Simulation summary

monoclinic Sr4In5Ge2 [P2/m, monoclinic]; r²SCAN; Ge–Ge nearest-neighbor distance 2.48 Å; shortest In–Ge distance 2.70 Å; In–In nearest-neighbor distance 2.88 Å; shortest Sr–Ge distance 3.42 Å
rhombohedral BiCuIn4Se8 [R3m, rhombohedral]; r²SCAN+rVV10; real part of the dielectric constant at a wavelength of 633 nm 13; imaginary part of the dielectric function at 633 nm 5.0